DFT results

Formula	System	Theory	Remark	Smallest bond length d(Si–N) [Å]	Longest Si–N bond length [Å]	Silicon–oxygen bond distance to the adsorbate [Å]
bare (0001) β-Si3N4	surface Si atom (bonded to 3 N, and to O of the adsorbate; 0.2 Å below the adsorbate-free surface's top heavy atom) beside reacted O3 (split into O (on Si) and O2 (on N and Si)), coverage 0.67 per nm²	r2SCAN+rVV10	the surface is metastable, as it has a lower form; other products may be lower	1.62	1.83	1.67